Calculated properties

r2SCAN+rVV10 run on (010)-oriented 180° domain boundary in polar orthorhombic ZrO2, space group Pca2_1, with the tetragonal pattern kept and the polar layers in register finished: mean Zr bond length in the bulk-like region of a domain = 2.160 Å, average length of the bonds formed by Zr at the domain boundary = 2.240 Å, mean zirconium bond length at the transition state of the moving domain wall = 2.183 Å